crystal; symmetry; system; functional; remark; result
CoNiGe2; Pmc21; substitutional lithium on the cobalt site, Li doping level: 25%; DFT-LDA; -; density of states within about 0.4 eV of the Fermi level 0.363 states/eV per atom
CoAs; Pnma; (010) surface, 5.1 Å film; GGA-PBEsol; -; density of states within about 0.4 eV of the Fermi level 0.930 states/eV per atom
HfZrTi2Si8; Cm; substitutional tantalum on the titanium site, Ta doping level: 12.5%; r²SCAN; -; density of states within about 0.4 eV of the Fermi level 0.291 states/eV per atom
9R Li; R-3m; neutral Li vacancy (site 2 of 2), 48-atom cell; rSCAN; -; density of states within about 0.4 eV of the Fermi level 0.435 states/eV per atom
Fe4HfMnO8; F-43m; -; GGA-PBEsol; not the ground state; "density of states within about 0.4 eV of the Fermi level 0.748 states/eV per atom; spin polarisation near the Fermi level -27.19 %; largest spin moment on one atom 3.737 μB"
TiGaO3; R3c; -; GGA-PBEsol; -; "density of states within about 0.4 eV of the Fermi level 0.525 states/eV per atom; spin polarisation near the Fermi level 89.29 %; largest spin moment on one atom 0.651 μB; energy of mixing from Ga2O3 and Ti2O3 in the R-3c structure 131.6 meV/atom"
TaW2N3; Amm2; -1.5% equibiaxial strain in (100) ∥ hexagonal {0001}; GGA-PBEsol; -; density of states within about 0.4 eV of the Fermi level 0.418 states/eV per atom
TiZnTe4; P2/m; -; GGA-PBE; -; density of states within about 0.4 eV of the Fermi level 0.481 states/eV per atom
LaScH4; R-3m; neutral La vacancy, 24-atom cell; DFT-LDA; -; density of states within about 0.4 eV of the Fermi level 0.301 states/eV per atom
Pt5CdAs; P4/mmm; -; RPBE; doubtful: the average over energy may be far from the value at the Fermi level itself, and can even change the other way; density of states within about 0.4 eV of the Fermi level 0.426 states/eV per atom
Nb2Mo2Se5Te3; Pm; -; r2SCAN+rVV10; -; density of states within about 0.4 eV of the Fermi level 0.408 states/eV per atom
Hf6ZrC7; R-3m; -; AM05; -; density of states within about 0.4 eV of the Fermi level 0.154 states/eV per atom
Si2CGe; R3m; neutral silicon antisite on the germanium site (site 1 of 2), 32-site supercell; GGA-PBEsol; -; density of states within about 0.4 eV of the Fermi level 0.206 states/eV per atom
Si5C3Ge2; I-4m2; -; r²SCAN; -; density of states within about 0.4 eV of the Fermi level 0.146 states/eV per atom
TaNbN2; Imm2; substitutional carbon on the nitrogen site (next to 4 Nb and 2 Ta), 1 of 16 replaced; GGA-PBE; doubtful; density of states within about 0.4 eV of the Fermi level 0.168 states/eV per atom
TaMoS3Se; P3m1; -; DFT-LDA; doubtful; density of states within about 0.4 eV of the Fermi level 0.346 states/eV per atom
Pt2Si; P-62m; -; GGA-PBEsol; -; density of states within about 0.4 eV of the Fermi level 0.200 states/eV per atom
Si6C5Ge; P1; -; DFT-LDA; -; density of states within about 0.4 eV of the Fermi level 0.097 states/eV per atom
BaCaRu2O6; Fm-3m; -; PW91; -; density of states within about 0.4 eV of the Fermi level 0.654 states/eV per atom
PdCrO2; C2/m; neutral boron in an interstitial position, 32-site supercell; DFT-LDA; doubtful: the average over energy may be far from the value at the Fermi level itself, and can even change the other way; density of states within about 0.4 eV of the Fermi level 0.361 states/eV per atom
AgPt3Au2; C2; substitutional lithium on the platinum site (site 2 of 3), Li doping level: 16.7%; r²SCAN; -; density of states within about 0.4 eV of the Fermi level 0.563 states/eV per atom
C14 YOs2; P63/mmc; -; rev-vdW-DF2; -; density of states within about 0.4 eV of the Fermi level 0.920 states/eV per atom
K2PtCl6-type Rb2WCl6; -; neutral interstitial rubidium, 36-site supercell; SCAN; doubtful: the average over energy may be far from the value at the Fermi level itself, and can even change the other way; density of states within about 0.4 eV of the Fermi level 0.797 states/eV per atom
VCoSb; F-43m; substitutional tantalum on the vanadium site, 1 of 8 replaced; GGA-PBEsol; doubtful; "density of states within about 0.4 eV of the Fermi level 0.952 states/eV per atom; spin polarisation near the Fermi level 83.47 %"
Mg6GaSb; Pmm2; neutral Sb vacancy, 32-atom cell; r²SCAN; -; density of states within about 0.4 eV of the Fermi level 0.396 states/eV per atom
PtSn4; Ccce; Pd substituting for Pt, 16.7% Pd; r²SCAN; -; density of states within about 0.4 eV of the Fermi level 0.335 states/eV per atom
Pt2SeSTe2; P3m1; -; r²SCAN; doubtful; density of states within about 0.4 eV of the Fermi level 0.339 states/eV per atom
SnPb2SiGe4; Amm2; neutral tin antisite on the lead site, 32-site supercell; GGA-PBE; -; density of states within about 0.4 eV of the Fermi level 0.160 states/eV per atom
ZrMo2 Laves phase; -; -; GGA-PBEsol; -; density of states within about 0.4 eV of the Fermi level 0.625 states/eV per atom
yttrium disilicide; P6/mmm; substitutional germanium on the silicon site, Ge doping level: 25%; GGA-PBEsol; -; density of states within about 0.4 eV of the Fermi level 0.504 states/eV per atom
Pt4S2Se3Te3; P3m1; Cl substituting for S (site 1 of 2), 25% Cl; TPSS; -; density of states within about 0.4 eV of the Fermi level 0.379 states/eV per atom
TaInS2; P3m1; Br substituting for S, 1 in 18; DFT-LDA; -; density of states within about 0.4 eV of the Fermi level 0.332 states/eV per atom